Computed values

* cubic ordered Zn$_2$Sn$_{0.5}$Si$_{0.5}$O$_4$ (F-43m), +3.6% shear deformation between [110] and [001]: GGA-PBEsol E$_{strain}$ 2.784 meV per atom, shear component of the stress tensor 2.335 GPa
* monoclinic ordered NiSi$_{0.25}$Ge$_{0.75}$ (Pm), ε$_{biax}$ = +2% in the (001) plane: GGA-PBE (remark: doubtful) E$_{strain}$ 7.706 meV per atom
* monoclinic ordered Sc$_{0.875}$Al$_{0.125}$N (C2/m), under uniaxial strain of +1% in the [010] direction: GGA-PBEsol E$_{strain}$ 1.337 meV per atom, σ$_{uniaxial}$ (tensile > 0) 3.924 GPa
* monoclinic InCu$_2$ScO$_4$ (C2/m), ε$_{biax}$ = -1.5% in the (010) plane: GGA-PBEsol E$_{strain}$ 6.067 meV per atom, average in-plane normal stress (+ tensile, − compressive) -4.606 GPa
* monoclinic ordered PtGe$_{0.5}$Si$_{0.5}$ (P2$_1$/m), ε$_{biax}$ = +3% in the (010) plane: SevenNet-0 (machine-learned potential) E$_{strain}$ 6.134 meV per atom, average in-plane normal stress (+ tensile, − compressive) 2.175 GPa
* monoclinic Sn$_2$In$_2$Cu (C2/c), ε$_{biax}$ = -1% in the (100) plane: GGA-PBEsol (remark: doubtful) E$_{strain}$ 1.758 meV per atom
* trigonal ordered HgSe$_{0.5}$Te$_{0.5}$ (P3m1), under uniaxial strain of +1% in the [11-20] direction: GGA-PBEsol E$_{strain}$ 0.329 meV per atom, σ$_{uniaxial}$ (tensile > 0) 0.353 GPa
* tetragonal HgCd$_2$S$_3$ (I-4m2), ε$_{biax}$ = -2% in the (001) plane: GGA-PBEsol E$_{strain}$ 3.085 meV per atom, average in-plane normal stress (+ tensile, − compressive) -0.950 GPa
* orthorhombic ordered Ba$_{0.5}$Sr$_{0.5}$TiO$_3$ (Imm2), ε$_{biax}$ = +0.75% in the (001) plane: GGA-PBEsol E$_{strain}$ 1.487 meV per atom, average in-plane normal stress (+ tensile, − compressive) 2.615 GPa
* rhombohedral Zn$_5$MgO$_6$ (R3), under biaxial strain of +2% in the (0001) plane, other dimensions fixed: MACE-MPA-0 (machine-learned potential) E$_{strain}$ 8.535 meV per atom, average in-plane normal stress (+ tensile, − compressive) 5.261 GPa
* monoclinic PbSnGe$_2$Si$_{16}$ (Pm), under biaxial strain of +4.5% in the (001) plane, other dimensions fixed: PET-OMat-S (machine-learned potential) E$_{strain}$ 46.04 meV per atom, average in-plane normal stress (+ tensile, − compressive) 6.607 GPa
* rhombohedral Hf$_3$SSe$_5$ (R3), ε$_{biax}$ = -1% in the (0001) plane: r²SCAN+D3(BJ) E$_{strain}$ 2.535 meV per atom, average in-plane normal stress (+ tensile, − compressive) -1.593 GPa
* monoclinic ordered Ta$_{0.25}$Nb$_{0.75}$P (C2), under uniaxial strain of +2.25% in the [100] direction: WC E$_{strain}$ 9.188 meV per atom, σ$_{uniaxial}$ (tensile > 0) 8.296 GPa
* monoclinic MnMgSeTe (Pm), uniaxially strained by +2% along [001], zero transverse strain: PET-OMat-S (machine-learned potential) E$_{strain}$ 2.612 meV per atom, σ$_{uniaxial}$ (tensile > 0) 1.795 GPa
* HfNCl (R-3m), +0.5% biaxial strain in the (0001) plane: PBE+D3(BJ) E$_{strain}$ 0.621 meV per atom, average in-plane normal stress (+ tensile, − compressive) 1.284 GPa
* tetragonal ordered PbHf$_{0.5}$Zr$_{0.5}$O$_3$ (P4mm), ε$_{biax}$ = +2% in the (100) plane: PET-OMat-S (machine-learned potential) E$_{strain}$ 7.718 meV per atom, average in-plane normal stress (+ tensile, − compressive) 3.925 GPa
* orthorhombic MoHfSi (Pnma), +4.5% shear deformation between [010] and [001]: PET-MAD-S 1.6 (machine-learned potential) E$_{strain}$ 13.13 meV per atom, shear component of the stress tensor 5.697 GPa
* orthorhombic CdCO (I2$_1$2$_1$2$_1$), ε$_{biax}$ = +3% in the (001) plane: GGA-PBE E$_{strain}$ 2.586 meV per atom, average in-plane normal stress (+ tensile, − compressive) 0.760 GPa
* orthorhombic Ta$_2$O$_5$ (Pbam), under biaxial strain of -3% in the (001) plane, other dimensions fixed: SevenNet-l3i5 (machine-learned potential) E$_{strain}$ 4.987 meV per atom, average in-plane normal stress (+ tensile, − compressive) -2.250 GPa
* MnTe (P63/mmc), +2.4% biaxial strain in the (0001) plane, other dimensions held: GGA-PBE (remark: doubtful: it relaxed to a cell whose proportions differ from the given one's by over 8%) E$_{strain}$ 9.957 meV per atom, average in-plane normal stress (+ tensile, − compressive) 2.638 GPa
* 2H-WSe$_2$ (P6$_3$/mmc), under uniaxial strain of +2% in the [11-20] direction: CHGNet 0.3.0+D3(BJ) (machine-learned potential) E$_{strain}$ 2.953 meV per atom, σ$_{uniaxial}$ (tensile > 0) 2.284 GPa
* wurtzite CdTe (P6$_3$mc), ε$_{biax}$ = -2% in the (11-20) plane: SevenNet-l3i5+D3(BJ) (machine-learned potential) E$_{strain}$ 3.859 meV per atom, average in-plane normal stress (+ tensile, − compressive) -0.821 GPa
* InAlGa2S6 (Cm), +1.5% uniaxial strain along [010]: GGA-PBEsol E$_{strain}$ 1.439 meV per atom, σ$_{uniaxial}$ (tensile > 0) 1.591 GPa
* Hf3MoN4 (Pmn21), +1.6% uniaxial strain along [001]: PET-MAD-S 1.6 (machine-learned potential) E$_{strain}$ 3.922 meV per atom, σ$_{uniaxial}$ (tensile > 0) 7.029 GPa